Q: What does DD-RSH-CAM give for 6H-carborundum (No. 186)?
A: The theoretical smallest valence-to-conduction band gap at the same k-point is 4.413 eV.
In experiments on SiC (cubic, F-43m), the smallest direct gap is 6.0 eV (300 K).